Computed values

| Formula | System | Functional | Remark | Result |
|---|---|---|---|---|
| a-GaZnO (Ga:Zn = 1:5) | O atom (bonded to 1 Ga and 2 Zn; 3.36 Å from the defect) at an O vacancy with one H 2.4 Å away (charge -1; as H on metal; the missing O was bonded to 4 Zn; the metals nearest to the vacant site are Zn at 1.6 Å, Zn at 1.6 Å, Zn at 1.8 Å, Zn at 2.3 Å and Zn at 3.2 Å) | LAK on r²SCAN geometries | such values missed their lab check; a learned potential made the glass; the structure isn't a minimum in HSE06; it may ionize in a larger cell; metals trap two of the electrons, and in HSE06 such forms are almost never as stable as charge +1 | ¹⁷O quadrupolar coupling constant C_Q -3.87 MHz |
| amorphous In-Zn oxide (In:Zn = 5:1) | O atom (bonded to 3 In; 3.74 Å from the defect) at an O vacancy (charge +2; the missing O was bonded to 1 In and 2 Zn; nearest metals Zn at 2.0 Å, Zn at 2.1 Å, In at 2.3 Å, Zn at 3.2 Å and In at 3.6 Å) | r2SCAN | such values missed their lab check; a learned potential made the glass | ¹⁷O quadrupolar coupling constant C_Q 4.31 MHz; asymmetry η_Q of the quadrupole coupling tensor 0.53 |
| amorphous In-Zn oxide (In:Zn = 1:5) | O atom (of a hydroxyl; neighbours Zn at 1.98 Å (which has 3 O), Zn at 2.02 Å (4 O), Zn at 2.34 Å (6 O); H at 1.002 Å; 1.0 Å from the defect) at interstitial H (charge -1; as a hydroxyl; nearest metals Zn at 2.4 Å, Zn at 2.5 Å, Zn at 2.7 Å, Zn at 2.8 Å and Zn at 2.8 Å) | LAK on r²SCAN geometries | such values missed their lab check; a learned potential made the glass; it may ionize in a larger cell; metals trap two of the electrons, and in HSE06 such forms are almost never as stable as charge +1; the sign means little, as η is near 1 | ¹⁷O quadrupolar coupling constant C_Q -4.49 MHz; asymmetry η_Q of the quadrupole coupling tensor 0.92 |
| amorphous oxide with a metal composition of In:Ga:Zn = 2:3:1 | O atom (bonded to 1 In and 2 Ga at 1.86 to 2.16 Å), melt-quench model no. 7, without defects | r2SCAN | such values missed their lab check; a learned potential made the glass | ¹⁷O quadrupolar coupling constant C_Q 5.46 MHz; asymmetry η_Q of the quadrupole coupling tensor 0.39 |
| amorphous oxide with a metal composition of In:Ga:Zn = 4:1:1 | O atom (bonded to 2 In and 1 Ga; 3.35 Å from the defect) at an O vacancy (charge 0; the missing O was bonded to 4 In; nearest metals In at 1.6 Å, In at 1.9 Å, In at 2.0 Å, In at 2.7 Å and In at 3.6 Å) | LAK on r²SCAN geometries | such values missed their lab check; a learned potential made the glass | ¹⁷O quadrupolar coupling constant C_Q 5.33 MHz |
| a-InGaO (In:Ga = 3:1) | O atom (bonded to 3 In and 1 Ga; 2.65 Å from the defect) at an O vacancy (charge +2; the missing O was bonded to 2 In and 2 Ga; nearest metals Ga at 2.0 Å, Ga at 2.1 Å, In at 2.6 Å, In at 2.7 Å and In at 3.6 Å) | LAK on r²SCAN geometries | such values missed their lab check; a learned potential made the glass | ¹⁷O quadrupolar coupling constant C_Q -2.39 MHz |
| amorphous oxide with a metal composition of In:Ga:Zn = 2:1:3 | O atom (bonded to 1 Ga and 3 Zn; 3.15 Å from the defect) at interstitial H (charge +1; as a hydroxyl; nearest metals In at 2.7 Å, In at 2.8 Å, Zn at 2.8 Å, Zn at 2.8 Å and Ga at 3.1 Å) | LAK on r²SCAN geometries | such values missed their lab check; a learned potential made the glass; includes a lasting rearrangement of the glass | ¹⁷O quadrupolar coupling constant C_Q 3.12 MHz |
| amorphous oxide with a metal composition of In:Ga:Zn = 10:1:1 | O atom (bonded to 3 In and 1 Zn; 3.22 Å from the defect) at interstitial H (charge -1; as a hydroxyl; nearest metals Zn at 2.5 Å, In at 2.6 Å, In at 2.8 Å, In at 2.9 Å and In at 3.3 Å) | HSE06 on r²SCAN geometries | such values missed their lab check; a learned potential made the glass; it may ionize in a larger cell; metals trap two of the electrons, and in HSE06 such forms are almost never as stable as charge +1; the sign means little, as η is near 1 | ¹⁷O quadrupolar coupling constant C_Q -2.69 MHz |
| amorphous In-Ga-Zn oxide (In:Ga:Zn = 1:2:1) | O atom (bonded to 1 In, 1 Ga and 1 Zn at 1.82 to 2.07 Å), defect-free, quenched sample 5 | HSE06 on r²SCAN geometries | such values missed their lab check; a learned potential made the glass | ¹⁷O quadrupolar coupling constant C_Q 5.96 MHz |
| amorphous oxide with a metal composition of In:Ga:Zn = 1:1:2 | O atom (bonded to 1 In, 1 Ga and 1 Zn; 3.18 Å from the defect) at an O vacancy holding two H (charge +2; as one H on metal and a hydroxyl; the missing O was bonded to 1 Ga and 2 Zn; nearest metals Ga at 1.9 Å, Zn at 2.0 Å, Zn at 2.5 Å, Ga at 3.3 Å and Zn at 3.4 Å) | r2SCAN | such values missed their lab check; a learned potential made the glass | ¹⁷O quadrupolar coupling constant C_Q 5.86 MHz; asymmetry η_Q of the quadrupole coupling tensor 0.43 |
| amorphous In-Ga oxide (In:Ga = 1:2) | O atom (bonded to 2 In and 2 Ga; 2.77 Å from the defect) at interstitial H (charge -1; as H on metal; nearest metals Ga at 1.5 Å, Ga at 1.9 Å, Ga at 2.8 Å, In at 3.0 Å and Ga at 3.1 Å) | r2SCAN | such values missed their lab check; a learned potential made the glass; usually not the lowest form at this charge | ¹⁷O quadrupolar coupling constant C_Q 2.90 MHz; asymmetry η_Q of the quadrupole coupling tensor 0.87 |
| amorphous oxide with a metal composition of In:Ga:Zn = 5:1:3 | O atom (bonded to 3 In and 1 Zn; 3.61 Å from the defect) at an O vacancy (charge +2; the missing O was bonded to 2 In and 2 Zn; nearest metals In at 2.3 Å, In at 2.5 Å, Zn at 2.5 Å, Zn at 2.7 Å and Zn at 2.8 Å) | LAK on r²SCAN geometries | such values missed their lab check; a learned potential made the glass; includes a lasting rearrangement of the glass | ¹⁷O quadrupolar coupling constant C_Q 2.41 MHz |